{"formula": "gas-phase protolysis Rh(Me-amd)(CO)₂ + PH₃ → Rh(PH₂)(CO)₂ + HMe-amd", "case": "HMe-amd: N,N'-dimethylacetamidine, Me-amd: N,N'-dimethylacetamidinate", "xc": "ωB97X-D3(BJ)", "new Rh–P bond length in the first product [Å]": 2.27, "BO_Mayer(Rh–P) of the new bond in product 1": 0.99, "Hirshfeld partial charge on the Rh atom of the first product [e]": 0.16, "distance between the newly bonded H and N atoms in the second product [Å]": 1.00, "BO_Mayer(H–N) of the new bond in product 2": 0.97}
{"formula": "cubic Mo", "sg": "Im-3m, cubic", "case": "Ru_Mo + C_i defect complex, 108-site supercell, pair separation 3.56 Å, 2 common host neighbors, C coordinated by 6 Mo", "xc": "r²SCAN", "change in relaxation volume upon pair formation [Å³]": 0.0, "largest shift in position of any host atom [Å]": 0.38, "Bader charge on Ru [e]": -0.82, "minimum Ru-Mo distance [Å]": 2.71, "off-centre shift of ruthenium relative to its lattice site [Å]": 0.05, "Bader charge on C [e]": -1.49}
{"formula": "β-Ga₂O₃", "case": "Se(O) defect, O site with 3 Ga ligands, mean bond length 1.91 Å, net spin moment 1 μB when the charge is +3 and 0 μB when it is +2", "xc": "r²SCAN + one-dimensional multiphonon theory with HSE06 coupling", "remark": "one charge is never the lowest (negative U); other routes probably dominate; depends on where the coupling is taken; such values missed their lab check badly, and real capture can be far faster", "direct multiphonon-emission cross section for conduction-band electron capture at room temperature, q = +3 [cm²]": 2.9e-21}
{"formula": "anatase (TiO₂)", "case": "Mg(Ti)–Y(Ti) complex, ground-state configuration in each charge state", "xc": "DD-r²SCAN", "remark": "the pair may not be bound; not checked against measurements", "Ω_rel for q = -3 with E_F at the valence-band maximum [Å³]": 19.6, "relaxation volume in charge state -3 with the Fermi level at the conduction band minimum [Å³]": 20.3, "dΔE_f/dε for (001) in-plane biaxial strain (positive in tension), q = -3, ε_F = 0 at the VBM [meV/%]": -391, "rate of change of the formation energy with uniaxial-stress tensile strain along [100], q = -3, Fermi energy at the valence band edge, lowest value over orientations [meV/%]": -166, "max ∂E_form/∂ε for [100] uniaxial stress, tension positive, maximum taken over orientations, charge state q = -3, ε_F = VBM [meV/%]": -146}